DFT results

crystal  symmetry  expt.  functional  remark  enthalpy of formation [eV atom⁻¹]
YV3O6  No. 146  -  RPBE  doubtful: it includes the strain energy of another functional's geometry  -2.35
NaAlS2  No. 141  -  r2SCAN meta-GGA  doubtful: it includes the strain energy of another functional's geometry  -1.25
InGa3P2Sb2  Pm  -  r2SCAN+D3(BJ)  doubtful: it includes the strain energy of another functional's geometry  -0.22
TaVSe5  No. 6  -  DFT (PBE)  -  -0.32
Ba2ZnReO6  No. 225  -  DFT (PBE)  -  -2.15
BaAl2SnO6  R32  -  r2SCAN meta-GGA  -  -2.60
TaSiGe2  No. 156  -  DFT-LDA  doubtful: it includes the strain energy of another functional's geometry  0.66
anti-Ruddlesden–Popper Ca4As2O  I4/mmm  -  DFT (PBEsol)  -  -1.76
Sr2GaAsN4  P4mm  -  PET-OMat-S (machine-learned potential)  -  -0.32
HgI  P63mc  Hg2I2 (I4/mmm): formation enthalpy -121.34 kJ/mol (298 K)  DFT-LDA  doubtful: it includes the strain energy of another functional's geometry  -0.18
PbC  No. 187  -  DFT-LDA  -  2.03
BAlAsSb  No. 6  -  DFT (PBE)  -  0.17